DD-PBE0 + transition-state theory with r²SCAN prefactors gives low-density a-InGaZnO₄ (5.53 g/cm³) with interstitial H (site-averaged) (remark: a learned potential made the glass; not checked against measurements) a log10 of the lowest-barrier hop's rate per second (charge +1, the proton moves to another O, at 100 °C) of 4.8, a log10 of the lowest-barrier hop's rate per second (charge +1, the proton moves to another O, at 250 °C) of 7.1 and a log10 of the lowest-barrier hop's rate per second (charge +1, the proton moves to another O, at 400 °C) of 8.3.

DD-PBE0 + transition-state theory with r²SCAN prefactors predicts that an O vacancy holding one H in amorphous In-Zn oxide (In:Zn = 2:1) (mean over sites) (remark: a learned potential made the glass; not checked against measurements; in r2SCAN it would probably ionise first at some sites) has a log10 of the lowest-barrier hop's rate per second (charge +1, H moves among the metals, at 100 °C) of -3.0, a log10 of the lowest-barrier hop's rate per second (charge +1, H moves among the metals, at 250 °C) of 1.7 and a log10 of the lowest-barrier hop's rate per second (charge +1, H moves among the metals, at 400 °C) of 4.3.